First-principles data

According to DD-PBE0 on HSE06 geometries, C on O's site next to Zr on Hf's site in monoclinic HfO2 [P21/c] (charge +1, spin 1/2, on the O site with 3 Hf at a mean 2.08 Å, about C1 symmetry, nucleus: Zr with 6 O at 2.08 to 2.22 Å and 1 C at 2.14 Å, part of the defect, 2.14 Å from the atom with the most spin) (remark: the isotropic part is numerically unsure by about 3 MHz; the isotropic part lacks core polarization) has a ⁹¹Zr isotropic hyperfine coupling constant of -3.11 MHz.
At the r2SCAN on HSE06 geometries level, a pair made of Hf-site Ti and Zr-site Al in ordered Hf₀.₅Zr₀.₅O₂ [Pc] (polar orthorhombic phase, Hf and Zr in alternate (001) planes, charge -2, spin 1/2, about C1 symmetry, nucleus: Zr with 7 O at 2.05 to 2.23 Å, 3.4 Å from the atom with the most spin) (remark: hardly checked against measurements for such a metal; the isotropic part is numerically unsure by about 3 MHz; the isotropic part lacks core polarization; in a test radical the isotropic part was over 25% off the all-electron value) shows a ⁹¹Zr isotropic hyperfine coupling constant of -5.66 MHz.
At the DD-PBE0 on HSE06 geometries level, a pair made of a H interstitial defect and Zr-site La in m-zirconium(IV) oxide (charge +1, spin 1/2, about C1 symmetry, nucleus: Zr with 7 O at 2.01 to 2.37 Å, 2.13 Å from the atom with the most spin) (remark: a lower, rearranged state exists; the isotropic part is numerically unsure by about 3 MHz; the isotropic part lacks core polarization) shows a ⁹¹Zr isotropic hyperfine coupling constant of 13.9 MHz.
According to r2SCAN on HSE06 geometries, Cl on O's site next to Zr on Al's site in alpha-Al2O3 [R-3c] (charge +1, spin 1/2, about C1 symmetry, nucleus: Zr with 5 O at 2.01 to 2.27 Å and 1 Cl at 2.39 Å, part of the defect and with the most spin) (remark: hardly checked against measurements for such a metal; much of the isotropic part may be the PAW potential's error; the isotropic part is numerically unsure by about 3 MHz; the orbital term is left out, and may be large; the isotropic part lacks core polarization; in a test radical the isotropic part was over 25% off the all-electron value) has a ⁹¹Zr isotropic hyperfine coupling constant of 119 MHz.